Calculated properties

With r2SCAN, we obtain for an O atom (bonded to 2 In and 2 Zn; 3.25 Å from the defect) at an O vacancy holding one H (charge -1; as H on metal; the missing O was bonded to 2 In, 1 Ga and 1 Zn; nearest metals Zn at 1.7 Å, Ga at 1.7 Å, In at 2.0 Å, In at 2.3 Å and Zn at 3.2 Å) in a-InGaZnO4 model prepared by cooling at 3 K/ps (remark: such values missed their lab check; a learned potential made the glass; it may ionize in a larger cell; metals trap two of the electrons, and in HSE06 such forms are almost never as stable as charge +1) a quadrupole coupling C_Q of ¹⁷O of 2.86 MHz and a field-gradient asymmetry η of 0.86.